DFT results

pair of neutral Ni and Te atoms in vacuum, lowest state found, E(AB) − E(A) − E(B)
functional: scalar-relativistic LDA
remark: not checked against measurements
interaction energy (0.7 Å apart): 665.0 eV
interaction energy (0.8 Å apart): 406.0 eV
interaction energy (0.9 Å apart): 251.1 eV
interaction energy (1 Å apart): 152.7 eV
interaction energy (1.1 Å apart): 92.87 eV
interaction energy (1.2 Å apart): 57.29 eV

pair of neutral Ge and Sn atoms in vacuum, lowest state found, E(AB) − E(A) − E(B)
functional: scalar-relativistic Hartree-Fock
remark: not checked against measurements
interaction energy (1.3 Å apart): 46.38 eV
interaction energy (1.4 Å apart): 30.63 eV
interaction energy (1.5 Å apart): 20.37 eV
interaction energy (1.6 Å apart): 13.54 eV
interaction energy (1.8 Å apart): 5.786 eV
interaction energy (2 Å apart): 1.694 eV

pair of neutral Ge and Cd atoms in vacuum, lowest state found, E(AB) − E(A) − E(B)
functional: scalar-relativistic Hartree-Fock
remark: not checked against measurements
interaction energy (2.4 Å apart): 0.106 eV

an isolated pair of neutral P and As atoms, lowest electronic state found, relative to the separate atoms
functional: scalar-relativistic r2SCAN
remark: not checked against measurements
interaction energy (1.8 Å apart): -3.515 eV
interaction energy (2 Å apart): -4.287 eV

an isolated pair of neutral He and Ta atoms, lowest electronic state found, relative to the separate atoms
functional: scalar-relativistic r2SCAN
remark: not checked against measurements
interaction energy (0.1 Å apart): 9053.9 eV
interaction energy (0.125 Å apart): 6197.4 eV
interaction energy (0.15 Å apart): 4438.7 eV
interaction energy (0.2 Å apart): 2464.8 eV
interaction energy (0.25 Å apart): 1491.1 eV
interaction energy (0.3 Å apart): 969.8 eV

pair of neutral Mn and Se atoms in vacuum, lowest state found, E(AB) − E(A) − E(B)
functional: scalar-relativistic MP2
remark: not checked against measurements; less sure, as one determinant describes the pair poorly
interaction energy (1.1 Å apart): 65.54 eV

an isolated pair of neutral Se and Br atoms, lowest electronic state found, relative to the separate atoms
functional: scalar-relativistic CCSD(T)
remark: not checked against measurements
interaction energy (2 Å apart): -1.402 eV
interaction energy (2.2 Å apart): -2.220 eV

pair of neutral Sc and As atoms in vacuum, lowest state found, E(AB) − E(A) − E(B)
functional: scalar-relativistic PBE0
remark: not checked against measurements
interaction energy (2 Å apart): -1.487 eV
interaction energy (2.2 Å apart): -2.309 eV

pair of neutral Ag and Hf atoms in vacuum, lowest state found, E(AB) − E(A) − E(B)
functional: scalar-relativistic PBE0
remark: not checked against measurements; lacks spin-orbit coupling, which matters here
interaction energy (1.8 Å apart): 6.327 eV
interaction energy (2 Å apart): 2.039 eV
interaction energy (2.2 Å apart): 0.048 eV
interaction energy (2.4 Å apart): -0.859 eV

isolated system of two neutral hafnium atoms, lowest state found, E(AB) − E(A) − E(B)
functional: scalar-relativistic Hartree-Fock
remark: not checked against measurements
interaction energy (0.9 Å apart): 434.9 eV
interaction energy (1 Å apart): 260.5 eV

pair of neutral Cu and Ru atoms in vacuum, lowest state found, E(AB) − E(A) − E(B)
functional: scalar-relativistic r2SCAN
remark: not checked against measurements
interaction energy (2.2 Å apart): -1.967 eV

pair of neutral O and Xe atoms in vacuum, lowest state found, E(AB) − E(A) − E(B)
functional: scalar-relativistic r2SCAN
remark: not checked against measurements
interaction energy (0.5 Å apart): 864.8 eV
interaction energy (0.6 Å apart): 494.1 eV
interaction energy (0.7 Å apart): 301.4 eV
interaction energy (0.8 Å apart): 190.3 eV
interaction energy (0.9 Å apart): 119.2 eV
interaction energy (1 Å apart): 72.72 eV

an isolated pair of neutral Br and Rb atoms, lowest electronic state found, relative to the separate atoms
functional: scalar-relativistic r2SCAN
remark: not checked against measurements
interaction energy (1.3 Å apart): 57.39 eV
interaction energy (1.4 Å apart): 40.43 eV
interaction energy (1.5 Å apart): 28.57 eV
interaction energy (1.6 Å apart): 20.35 eV
interaction energy (1.8 Å apart): 8.865 eV
interaction energy (2 Å apart): 2.502 eV

an isolated pair of neutral He and Mn atoms, lowest electronic state found, relative to the separate atoms
functional: scalar-relativistic PBE0
remark: not checked against measurements
interaction energy (0.05 Å apart): 10024.9 eV
interaction energy (0.07 Å apart): 6344.9 eV
interaction energy (0.1 Å apart): 3754.8 eV
interaction energy (0.125 Å apart): 2648.8 eV
interaction energy (0.15 Å apart): 1965.3 eV
interaction energy (0.2 Å apart): 1178.9 eV

pair of neutral Rb and La atoms in vacuum, lowest state found, E(AB) − E(A) − E(B)
functional: scalar-relativistic r2SCAN
remark: not checked against measurements; r2SCAN's free La atom has a configuration that isn't the lowest in CCSD(T)
interaction energy (1.1 Å apart): 181.4 eV
interaction energy (1.2 Å apart): 126.9 eV
interaction energy (1.3 Å apart): 89.19 eV
interaction energy (1.4 Å apart): 62.82 eV
interaction energy (1.5 Å apart): 44.48 eV
interaction energy (1.6 Å apart): 31.72 eV

pair of neutral Li and Cs atoms in vacuum, lowest state found, E(AB) − E(A) − E(B)
functional: scalar-relativistic MP2
remark: not checked against measurements
interaction energy (0.1 Å apart): 10934.1 eV
interaction energy (0.125 Å apart): 7570.4 eV
interaction energy (0.15 Å apart): 5544.1 eV
interaction energy (0.2 Å apart): 3285.6 eV
interaction energy (0.25 Å apart): 2081.2 eV
interaction energy (0.3 Å apart): 1383.3 eV